formula & symmetry & functional & wavelength (dip in reflectance) [nm] & reflectance (dip in reflectance) [%] \\
\hline
TbPt2Sn & P63/mmc & DFT (r2SCAN) & 480 & 33 \\
Zr$_7$Sn & Fm$\bar{3}$m & DFT (r2SCAN) & 580 & 50 \\
La$_2$Pt$_4$GaGe$_3$ & P$\bar{4}$m2 & DFT (r2SCAN) & 530 & 41 \\
Y$_6$CTe$_3$S$_2$ & C2/m & DFT (r2SCAN) & 420 & 24 \\
Cu2HgSnTe4 & I-42m & r²SCAN+rVV10 & 550 & 33 \\
SrNiCu$_2$Ga$_4$ & R$\bar{3}$m & DFT (r2SCAN) & 520 & 45 \\
KPt$_4$B$_4$ & I4/m & DFT (r2SCAN) & 620 & 43 \\
Ca$_6$Au$_5$P & Immm & DFT (r2SCAN) & 450 & 44 \\
Ca$_2$Mg$_3$Au$_2$Ga & Cm & DFT (r2SCAN) & 620 & 59 \\
BaAg$_2$In$_6$ & P4/mmm & DFT (r2SCAN) & 580 & 74 \\
Mg$_2$NbPd$_3$ & P4/mmm & DFT (r2SCAN) & 510 & 51 \\
Ru$_2$AlGe & P4/mmm & DFT (r2SCAN) & 710 & 22 \\